Calculated properties

When a 2-atom copper nucleus on clean TiN(111) (Ti-terminated) (minimum-energy surface-parallel geometry) is calculated with DFT (PBEsol) (remark: the program warned about an electronic state; the slab's magnetism may be an artefact), the minimum intra-cluster Cu-Cu bond length is 2.57 Å, the minimum distance to surface Ti atoms is 2.46 Å, the total Bader charge of the cluster is -1.25 e, the cluster net spin magnetic moment from Hirshfeld analysis is 0.2 μ_B and the binding energy of the cluster to the surface, relative to the free cluster in the same frozen geometry (positive if bound) is 5.89 eV.
When a 2-atom Cu cluster on Si(100)-(2×1), with one Cl on each dimer atom (lowest flat-lying form) is calculated with r2SCAN+rVV10 (remark: an atom lies within the surface), the minimum intra-cluster Cu-Cu bond length is 2.28 Å, the minimum distance to surface Cl atoms is 2.29 Å, the total Bader charge of the cluster is 0.14 e, the cluster net spin magnetic moment from Hirshfeld analysis is 0.0 μ_B and the binding energy of the cluster to the surface, relative to the free cluster in the same frozen geometry (positive if bound) is 2.89 eV.
When a 2-atom Cu cluster on Ru(0001), with a full layer of H in fcc hollows (minimum-energy surface-parallel geometry) is calculated with r2SCAN+rVV10, the minimum intra-cluster Cu-Cu bond length is 2.41 Å, the minimum distance to surface H atoms is 1.81 Å, the total Bader charge of the cluster is 0.55 e, the cluster net spin magnetic moment from Hirshfeld analysis is 0.0 μ_B and the binding energy of the cluster to the surface, relative to the free cluster in the same frozen geometry (positive if bound) is 3.92 eV.